Simulation summary

Q: What does rev-vdW-DF2//r2SCAN+rVV10 give for SiH4 adsorbed on amorphous SiO2 after drying, with exposed, strained Si and a free OH coverage of 1.4 per nm² (1.45 nm² supercell) (remark: not checked against measurements; one patch of a glass that a learned potential made; the slab has a lower form)?
A: The molecular adsorption energy (negative if bound) is -0.30 eV.